DFT results

Ta3W2Mo(1 1 0) slab (space group P4/mmm), film thickness 4.5 Å
functional: EAM (force field)
specific surface energy: 2.16 J m-2

Ni3Ag6InSb (space group Cm)
functional: AM05
remark: doubtful: it includes the strain energy of another functional's geometry
ΔE_mix vs. C2/m Ni3Ag6In2 and C2/m Ni3Ag6Sb2: -1.256 meV/atom

Ba2Pt8As (space group Cm), La_{Ba} center, 1 out of 6
functional: r²SCAN
substitutional energy: -1.54 eV

Mg2CdHgSe4(11-20) slab (space group P3m1), film thickness 8.6 Å
functional: r²SCAN
electron affinity (EA): 4.07 eV

Bi2SO6 (space group C2/c), Te_{S} center, 1 out of 4
functional: DD-RSH-CAM+SOC
calculated maximum bandgap in the neighbourhood of the Fermi energy: 3.908 eV
calculated E_LUMO − E_HOMO: 3.908 eV

Rh2Sn3 (space group P63/mmc)
functional: GGA-PBEsol
density of electronic states g(E) within roughly 0.2 eV on either side of the Fermi level: 0.376 states/eV per atom

MgHg5SeTe5 (space group P1), Sb_{Te} center (site 2 of 5), 1 out of 15
functional: HSE
remark: doubtful: it includes the strain energy of another functional's geometry
substitutional energy: 1.29 eV

Pt3Ni2Au (space group P4/mmm)
functional: EAM (force field)
remark: without LO-TO splitting
maximum zone-center phonon frequency (no LO-TO splitting): 236 1/cm